## cubic Cu4PdPt3 (#229)
RPA@r2SCAN results
enthalpy of formation: -0.1 eV/atom

## hexagonal N2TaY (#194)
PET-MAD-S 1.6 (machine-learned potential) results
enthalpy of formation: -1.7 eV/atom

## trigonal O6PdPtSr (#149)
DFT (PBEsol) results
enthalpy of formation: -1.0 eV/atom

## monoclinic ordered Ta0.75Nb0.25P (#8)
DFT (PBEsol) results
enthalpy of formation: -0.8 eV/atom